* V7Ga2O6 (C2/m), on the lattice of Ti7Ga2O6: r2SCAN calculated band gap 0.0 eV
* C4H5N3O2 (P1), at 6 GPa: RS-DDH calculated band gap 3.9 eV
* Mg4 S7 Se1 Zn4 (P3m1), (10-10) biaxial strain, ε = +3%: DD-RSH-CAM calculated band gap 3.3 eV
* F6 In2 V1 (C2/m), antiferromagnetic order between adjacent (110) planes: BLYP calculated band gap 0.2 eV
* Al3 N4 Ti1 (Pm-3m): r2SCAN calculated band gap 0.0 eV
* lithia (P4_2/mnm): HSE06 calculated band gap 5.2 eV; vs expt.: Li2O (Fm-3m): band gap 8.0 eV (single crystal)
* Rb3MnO4 (I-42m), at 0.5 GPa: PBEsol+U calculated band gap 2.0 eV
* TlFeSe2 (C2/m), -1% uniaxial strain along [010]: PBEsol (remark: not the ground state; doubtful) calculated band gap 0.0 eV; vs expt.: unstrained TlFeSe2 (C2/m): band gap 0.68 eV (electrical conductivity vs temperature)